First-principles data

Q: What does HSE06 give for Al on La's site in cubic La2O3 (space group Ia-3) (on the 24d site with 6 O neighbours at a mean 2.45 Å)?
A: The distance from the Al atom to its nearest neighbour, O (charge -2) is 1.84 Å and the displacement of the Al atom from the lattice site (charge -2) is 1.36 Å.